When cyclo-CH(CH3)CH2CH2CH2CH2CH2_ads at the Mo(110) surface is calculated with detailed balance with unit sticking on optB88-vdW//rev-vdW-DF2 (remark: the same calculation in rev-vdW-DF2 missed its lab check on binding energies), the log10(k_des/s⁻¹) at 200 °C is 7.2, the log10(k_des/s⁻¹) at 300 °C is 8.8 and the log10(k_des/s⁻¹) at 400 °C is 9.8.
We ran detailed balance with unit sticking on r2SCAN+rVV10//rev-vdW-DF2 on C2H2 adsorbed on Ru(10-15) (remark: the same calculation in rev-vdW-DF2 missed its lab check on binding energies) and found that its log10(k_des/s⁻¹) at 200 °C is -22.1, its log10(k_des/s⁻¹) at 300 °C is -15.3 and its log10(k_des/s⁻¹) at 400 °C is -10.6.
When SiH3OC(CH3)(CHC(CH3)(O)) adsorbed on the Rh(111) surface is calculated with detailed balance with unit sticking on rev-vdW-DF2 (remark: this method missed its lab check on binding energies; a lower, chelated state may have been missed; some starts fell apart, so it may be short-lived), the log10(k_des/s⁻¹) at 200 °C is -0.8, the log10(k_des/s⁻¹) at 300 °C is 2.6 and the log10(k_des/s⁻¹) at 400 °C is 4.9.